DFT results

r2SCAN+rVV10 gives MoO$_2$Cl$_2$ on H-terminated 4H-SiC(0001), all top-layer Si dangling bonds capped by H (coverage 1.02 per nm², intact) a shortest nonbonded Mo···H distance between adsorbate Mo and surface H of 3.13 Å, a largest Δr(Mo–O) upon adsorption of 0.003 Å and a largest Δr(Mo–Cl) upon adsorption of 0.001 Å. r2SCAN+rVV10 predicts that Mo(C$_6$H$_6$)$_2$ on non-crystalline SiO$_2$ with 2.1 O–SiMe3 and 2.1 OH per nm² (coverage 0.69 per nm², intact) (remark: one small patch, and a learned potential made the glass; the surface is metastable, as it has a lower form) has a shortest nonbonded Mo···H distance between adsorbate Mo and surface H of 2.81 Å and a largest Δr(Mo–C) upon adsorption of 0.039 Å.